First-principles data

Within dielectric-dependent range-separated hybrid r2SCAN, free-standing InSe monolayer with Cl at the Se site is found to have a stable defect charge q (E$_{F}$ = midgap) of 1 e, a stable charge state, max. of 1 e and a lower end of the range of stable charges of -1 e.
Pd–vacancy pair on the Al sublattice in AlPd (space group P2$_{1}$3) was studied in PBEsol + transition-state theory with r2SCAN vibrations (remark: the same calculation in r2SCAN missed its lab check on diffusion in compounds), where its log₁₀ of the defect's own diffusivity (cm²/s, not multiplied by defect concentration) at 300 °C equals -12.3.
Within RPBE ΔSCF on r2SCAN+rVV10 geometries, an O atom (in CH3O3S; bonded to S; accepting an H bond from O) of reacted MeSO3H (split into CH3O3S (on Mo) and H (on O)) on (110) surface of molybdenum with a 2×1 superstructure of oxygen in threefold hollows at half-monolayer coverage (surface concentration Γ = 0.89 nm⁻²) (remark: its lab check passed, but had no case like this; other products may be lower) is found to have an O 1s core-electron binding energy (CEBE) from E$_{F}$ on a scale anchored to one measured line of 532.41 eV.
Within r2SCAN+rVV10, the band of the antisymmetric Si-N stretch of N bonded to Hf and two Si (mixed with the Hf-N stretch of N bonded to Hf and two Si; one mode per cell) at the reacting site after the step Hf(NEtMe)4 → Hf(NEtMe)3* + NEtMe* on clean (0001) surface of the β polymorph of Si$_{3}$N$_{4}$ (1.5 nm² supercell) (remark: the product may have lower forms) is found to have a mean length of the bonds involved in the stretch of 1.749 angstrom, a Cartesian interatomic force constant along the bond of 13.8 eV/Å² and a fraction of the band's vibrational character from the assigned motion of 47 %.
Li2IrGa (space group F-43m) (r2SCAN structure) was studied in DFT-PBEsol, where its ρλ at constant λ equals 10.2 ×10⁻¹⁶ Ω m².
Ge_Si in C54-TiSi$_{2}$(131) (Si/Ti termination, site depth 4.6 Å) (cell edges a₀ < b₀ < c₀) was studied in rev-vdW-DF2, where its Ge height above the topmost atoms of the clean surface equals -4.58 angstrom, its distance of Ge from the ideal lattice position equals 0.01 angstrom, its r(Ge–nearest Ti) equals 2.56 angstrom, its r(Ge–nearest Si) equals 2.59 angstrom, its Bader charge on Ge equals -0.58 e and its maximum host-atom displacement equals 0.06 angstrom.
AlH(CH$_{3}$)$_{2}$* + IrCl(CO)$_{3}$* → AlH(CH$_{3}$)$_{2}$Cl* + Ir(CO)$_{3}$* on IrAl(110) (Al/Ir termination) was studied in RPBE//rev-vdW-DF2 (remark: this method puts whole depositions too far uphill; a bond is so stretched that an adsorbate may be little more than its pieces), where its energy of reaction with all species adsorbed separately equals -0.91 eV.
Within PBEsol + Boltzmann transport with a constant mean free path, 1T-titanium ditelluride (r2SCAN lattice parameters and atomic positions) (remark: the same calculation in r2SCAN missed its lab check; without dispersion, so weakly bound layers or chains may lie too far apart; the lattice has imaginary phonons at 295 K in one or more functionals; the mean Hall coefficient's sign depends on the scattering that is assumed; so anisotropic that a polycrystal's value can lie far from the mean) is found to have a low-field Hall coefficient R$_{0}$ for H ∥ a at T = 295 K of -4.42 ×10⁻¹⁰ m³/C, a 295 K low-field ordinary Hall coefficient (B along c, electrons negative, holes positive) of -0.603 ×10⁻¹⁰ m³/C and an orientation-averaged normal Hall coefficient at 295 K (low field, negative for n-type conduction) of -3.15 ×10⁻¹⁰ m³/C.
The B interstitial in α-quartz silica (ground-state structure at each charge state q) was studied in DFT-HSE06 (remark: a doubtful state; not checked against measurements), where its (3+/+) charge transition level above the VBM equals 2.55 eV.
wurtzite-structure Ga$_{0.75}$Sc$_{0.25}$N with 2.08% of its cation sites occupied by Lu (0 GPa, Ga$_{35}$Sc$_{12}$LuN$_{48}$ quasirandom supercell, single configuration, one polar domain) was studied in DFT-r2SCAN (remark: not checked against measurements), where its stiffness coefficient C11 equals 294 GPa, its stiffness coefficient C12 equals 137 GPa, its stiffness coefficient C13 equals 117 GPa, its stiffness coefficient C33 equals 261 GPa and its stiffness coefficient C44 equals 80 GPa.
gaseous InH(NMe2)⁻ (singlet, anion of: (dimethylamido)hydridoindium) was studied in ωB97X-D3(BJ), where its ZPE equals 2.298 eV.
A Ga atom (neighbours O at 1.81, 1.85, 1.86 and 1.87 Å; nearest metal Zn at 2.99 Å; 2.36 Å from the defect) at interstitial H (charge +1; as a hydroxyl; nearest metals Ga at 2.4 Å, Zn at 2.4 Å, In at 3.1 Å, Ga at 3.3 Å and Ga at 3.3 Å) in amorphous InGaZnO4 of low density (5.24 g/cm³) was studied in LAK ΔSCF on r2SCAN geometries (remark: not checked against measurements; a learned potential made the glass; without the cell's charged background, about 0.2 eV higher per unit of positive charge), where its core-electron binding energy shift ΔCEBE of Ga 2p from the Ga mean in the defect-free film equals -0.04 eV.
P on O's site in rutile TiO2 (space group P42/mnm) was studied in DFT-r2SCAN (remark: this charge state isn't settled), where its Bader charge of the P atom in charge state +7 equals 3.90 e, its Bader charge of the P atom in charge state +5 equals 2.41 e and its Bader charge of the P atom in charge state -1 equals -0.79 e.
Within rev-vdW-DF2, inward hopping of O atoms at the RhAl(110) surface with Al/Rh termination (10.6 O/nm² adlayer (8/cell), weakest-bound atom, subsurface ≤ 2.15 Å deep → 2.15–4.3 Å deep, most stable site of each range, rest on the surface) (remark: not checked against measurements; the layer reconstructs the surface, and other reconstructions may be lower; a whole plane shifted sideways, so it may depend on the slab's size; metastable, as a structure with another adatom moved lies lower) is found to have a pre-exponential factor at 300 °C of 5e+12 s⁻¹.
wurtzite AlN with Mg on 12.5% of the cation sites and Zr on 12.5% of the cation sites (stress-free, one quasi-random Al36Mg6Zr6N48 cell) was studied in DFT (LDA), where its clamped static relative permittivity perpendicular to the c axis equals 9.38 and its static dielectric tensor component ε$_{33}$ at fixed strain equals 13.59.
the NH$_{3}$-facilitated splitting of the Si–N linkage of Si(OH)$_{3}$-NH$_{2}$ (a molecular model of silicon nitride) by water in aqueous media (3 additional explicit H₂O, etchant at 1 mol L⁻¹, associative reaction path) was studied in LC-ωPBE-D3(BJ)/SMD//B3LYP-D4 (remark: this method missed its lab check; ωB97M-V's Si-N barriers are far below those from measured etch rates), where its Gibbs energy of activation at 25 °C taken as the largest increase from the reactants or any preceding minimum equals 43.2 kJ mol⁻¹ and its decadic logarithm of the Eyring–Polanyi rate per bond in s⁻¹ at 25 °C with etchant at 1 mol dm⁻³ equals 5.2.
Within LDA on r2SCAN+rVV10 geometries, a free-standing (111) film of 5 cation layers cut from polar orthorhombic (Pca21) Hf0.5Zr0.5O2 (polar axis c, Hf and Zr in alternate planes, 1×2 cell, with 1 × (OH⁻ added on the positive face and H⁺ added on the negative face) per 91 Å² cell) (remark: not checked against measurements; sensitive to the arrangement of H) is found to have a vacuum-level shift on going from the negatively to the positively polarised face of -0.65 eV.
Within DFT-HSE06, one N atom replacing one O atom in amorphous In-Zn oxide (In:Zn atomic ratio 2:1) (at an O position whose bonds to In were 2.07, 2.15, 2.23 and 2.52 Å long before the defect was created) (remark: a learned potential made the glass; not checked against measurements, and a related check on crystals missed; one site in one model) is found to have an O-vacancy filling reaction energy vs. ½N$_{2}$ (q$_{empty}$ = 0, q$_{filled}$ = -1, E$_{F}$ at CBM, favorable below zero) of 1.51 eV and an O-vacancy filling reaction energy vs. ½N$_{2}$ (q$_{empty}$ = +2, q$_{filled}$ = -1, E$_{F}$ at CBM, favorable below zero) of 1.24 eV.
the gas-phase TiF$_{4}$ + SiH(CH$_{3}$)$_{3}$ ligand-exchange product complex before dissociation into TiHF$_{3}$ and SiF(CH$_{3}$)$_{3}$ (singlet state) was studied in ωB97X-D3(BJ), where its Si-F bond distance (bond that forms during the reaction) equals 1.67 angstrom and its Si-F Mayer bond order (bond formed by the reaction) equals 0.81.
the isolated neutral H–Sn diatomic system (CM-frame energies, classical scattering off the repulsive wall of the lowest electronic state found) was studied in scalar-relativistic r2SCAN (remark: not checked against measurements), where its σ$_{m}$ at 100 eV equals 1.14 Å², its σ$_{m}$ at 300 eV equals 0.539 Å², its σ$_{m}$ at 1000 eV equals 0.200 Å² and its σ$_{m}$ at 3000 eV equals 0.0640 Å².
Within LAK + Boltzmann transport with a constant mean free path, InLi$_{2}$ (space group Cmcm) (r²SCAN geometry, c < a < b setting) (remark: the same calculation in r2SCAN missed its lab check) is found to have a low-field Hall coefficient R$_{0}$ for H ∥ a at T = 295 K of 3.62 ×10⁻¹⁰ m³/C, a 295 K ordinary Hall coeff. (low field, B along b, − for electrons, + for holes) of 2.27 ×10⁻¹⁰ m³/C, a 295 K low-field ordinary Hall coefficient (B along c, electrons negative, holes positive) of 1.61 ×10⁻¹⁰ m³/C and an orientation-averaged normal Hall coefficient at 295 K (low field, negative for n-type conduction) of 2.50 ×10⁻¹⁰ m³/C.
Within CCSD(T)//PBE0-D3(BJ), the gas-phase reaction PbF2 → PbF + F (remark: spin-orbit coupling is treated only roughly) is found to have a bond dissociation enthalpy, ΔH_298 of 426.8 kJ mol⁻¹.
the Σ11 (554)/(-1-18)[1-10] asymmetric tilt grain boundary in bcc Ta was studied in LAK + Landauer transport (remark: the same calculation in r2SCAN missed its lab check), where its area-specific resistance equals 0.864 fΩ m², its average probability that an electron coming from the (554) grain is reflected equals 58.2 %, its average probability that an electron coming from the ($\bar{1}$$\bar{1}$8) grain is reflected equals 59.7 % and its area-normalized Landauer conductance equals 0.6822 ×10¹⁵ S/m².
a-HfO$_{2}$/a-In$_{3}$GaZn$_{2}$O$_{8}$ interface with a nearby oxygen vacancy (2.8 Å into the amorphous In3GaZn2O8 from interface 2, total charge 0, reaction: the O vacancy + H2 → 2 H on its cations) was studied in DFT-r2SCAN (remark: one path at one site in one model; not checked against measurements), where its E$_{a}$ (forward) equals 0.64 eV, its back-reaction barrier, E$_{b}$,rev equals 1.16 eV and its reaction energy (negative = exothermic) equals -0.53 eV.
Within r2SCAN+rVV10, the reaction HfCp2Cl2 → C10H9Cl2Hf* + H* (by C-H scission; HfCp2Cl2 = dichlorobis(cyclopentadienyl)hafnium) at a full inhibitor layer of bis(dimethylamino)dimethylsilane (bound by SiMe2(NMe2)2 → SiC6H17N2* + ½ H2; 1.9 per nm²) on bare Ru(0001) (1.57 nm² cell) (remark: an unconfirmed saddle; the inhibitors move aside, over an unknown barrier) is found to have a r‡(C–H) for the reacting atoms of 1.52 angstrom, a r‡(H–Ru) for the reacting atoms of 1.63 angstrom and a r‡(C–Ru) for the reacting atoms of 2.09 angstrom.
A freestanding [100]-oriented nanowire, 0.63 nm in diameter, of zirconium nitride (ZrN) (space group Fm$\bar{3}$m) (modeled as a periodic Zr$_{6}$N$_{6}$ cell of 12 atoms) was studied in PBEsol on rescaled r2SCAN geometries, where its DOS at E$_{F}$ equals 0.375 states/(eV atom).
Within r2SCAN+rVV10 with HSE06 band edges, a substitutional Au impurity at the W site in tungstenite (tungsten disulfide) (space group P6$_{3}$/mmc) (best-case growth conditions for incorporation, μ_Au = -0.18 eV and μ_W = -2.74 eV with the elemental standard states as zero) (remark: a lower state may be missing; the defect may not keep this charge in a larger cell; not checked against measurements) is found to have a formation energy at the VBM for charge state -3 of 8.48 eV.
A Cl atom (in Cl2HSi; bonded to Si, and to Zr of the surface; one of 2 alike) of reacted SiHCl3 (split into Cl2HSi (on O and Zr) and Cl (on Zr)) on pristine ($\bar{1}$11) facet of m-ZrO$_{2}$ (surface concentration Γ = 0.75 nm⁻²) was studied in HSE06 ΔSCF on r2SCAN+rVV10 geometries (remark: not checked against measurements; other products may be lower), where its Cl 2p3/2 binding energy shift relative to Cl bonded to Si in gas-phase SiHCl$_{3}$ equals -1.01 eV.
the isolated neutral P–Ir diatomic system (most stable electronic state found, E = 0 for the dissociated atoms) was studied in scalar-relativistic MP2 (remark: not checked against measurements; lacks spin-orbit coupling, which matters here), where its potential energy of interaction with the atoms 0.9 Å apart equals 198.7 eV, its potential energy of interaction with the atoms 1 Å apart equals 121.5 eV, its potential energy of interaction with the atoms 1.1 Å apart equals 73.68 eV, its potential energy of interaction with the atoms 1.2 Å apart equals 43.41 eV, its potential energy of interaction with the atoms 1.3 Å apart equals 24.19 eV and its potential energy of interaction with the atoms 1.4 Å apart equals 12.03 eV.
the gas-phase dissociative electron attachment e⁻ + Si(nPr)F3 → Si(nPr)F2⁻ + F was studied in B2GP-PLYP-D3(BJ)//ωB97X-D3(BJ) (remark: not checked against measurements), where its thermochemical onset at 0 K equals 5.44 eV.
gaseous Ir(acac)(C4H6)⁺ (doublet, cation of: (acetylacetonato)(butadiene)iridium) was studied in ωB97X-D3(BJ), where its ZPE equals 5.549 eV.
Within r2SCAN+rVV10//rev-vdW-DF2, CH$_{3}$C(O)CHC(CH$_{2}$)O* → CH$_{2}$C(O)CHC(CH$_{2}$)O* + H* on Pt(111) (remark: not checked against measurements) is found to have an energy of reaction with all species adsorbed separately of -0.27 eV.